First-principles data

[r2SCAN+rVV10] porous carbon-doped oxide (SiCOH) with a methyl-to-silicon ratio of 2:3 (Si27C18O45H54 supercell), reaction Si-CH3 + H2O → Si-OH + CH4 of one molecule with one Si-CH3 bond, a single typical 1.84 Å bond between the attacked Si (bound to 3 O, 1 C) and the leaving C (bound to 3 H, 1 Si, angles to the bond 111°, 111°, 111°) (remark: this method missed its lab check on reaction energies; the glass is a bond-switching model): ΔG_rxn (25 °C, gas-phase byproduct, each gas at 1 bar) = -1.08 eV, ΔG_rxn (400 °C, gas-phase byproduct, each gas at 1 bar) = -1.00 eV, ΔG_rxn (900 °C, gas-phase byproduct, each gas at 1 bar) = -0.89 eV
[PBE0-D3(BJ)//ωB97X-D3(BJ)] the gas-phase dissociative ionization e⁻ + Ti(NEtMe) → Ti + NEtMe⁺ (rearranged) + 2 e⁻ (remark: not checked against measurements; a ground state's spin is unsure): minimum energy thermochemically required for the reaction at 0 K = 8.36 eV
[r2SCAN meta-GGA] TiAl3 intermetallic in I4/mmm, tetragonal, chlorine diffusing interstitially, at the highest saddle for diffusion within the (001) plane, Cl next to 5 Al and 2 Ti, host Al displaced off the lattice sites (remark: rough, from a coarse k-mesh): defect relaxation volume = 24.0 Å3
[rev-vdW-DF2//r2SCAN+rVV10] clean Ru(0001) surface, H2O adsorbed on a full inhibitor layer of butanal (bound by butanal → C4H7O* + ½ H2; 3.8 per nm²), lateral cell area: 1.57 nm² (remark: r2SCAN+rVV10 missed its lab check on layers' densities and losses; includes a rearrangement of the surface): molecular adsorption energy (negative if bound) = -0.36 eV
[PBE0-D3(BJ)] gaseous [MoBr4]2 (remark: a ground state's spin is unsure): energy of the broken-symmetry singlet relative to the quintet = 2.0 kJ/mol
[PBE0-D3(BJ)] gaseous Sn(CH2Ph)Cl3: electric dipole moment = 3.64 D, HOMO energy level = -7.29 eV, calculated E_gap (HOMO-LUMO) = 5.11 eV, zero-point energy (ZPE) = 321.2 kJ mol⁻¹, S° at T = 298 K = 481 J/(mol K), wavenumber of the strongest IR-active mode in the harmonic approximation = 381 1/cm
[scalar-relativistic r2SCAN] boron–technetium neutral-atom pair in isolation, lowest-lying electronic state obtained: highest occupied orbital eigenvalue εH at 0.125 Å = -5.17 eV, highest occupied orbital eigenvalue εH at 0.15 Å = -5.20 eV, highest occupied orbital eigenvalue εH at 0.2 Å = -5.25 eV, highest occupied orbital eigenvalue εH at 0.25 Å = -5.08 eV, highest occupied orbital eigenvalue εH at 0.3 Å = -4.89 eV, highest occupied orbital eigenvalue εH at 0.35 Å = -4.56 eV
[transition-state theory on HSE06-D3(BJ)//r2SCAN+rVV10] hydroxylated monoclinic ZrO2(-111), with 4.5 bridging OH per nm², MoCl5 adsorbed on a full inhibitor layer of bis(dimethylamino)dimethylsilane (bound by SiMe2(NMe2)2 + H* → SiC4H12N* + C2H7N; 2.3 per nm²), less one molecule per cell,, 1.33 nm² cell (remark: not checked against measurements; with estimated vibrations): activation energy for molecular desorption from the Arrhenius equation at 400 °C = 3.97 eV, log10 of the molecular desorption rate constant in s⁻¹ at 250 °C = -20.5, log10 of the molecular desorption rate constant in s⁻¹ at 400 °C = -11.9, log10 of the molecular desorption rate constant in s⁻¹ at 550 °C = -6.5